DFT results

1. MgWCl$_{6}$ [R$\bar{3}$, #148]: DFT-PBEsol E$_{form}$ -1.13 eV atom⁻¹
2. MgTaPt$_{2}$ [P4/mmm, #123]: vdW-DF-C09 E$_{form}$ -0.76 eV atom⁻¹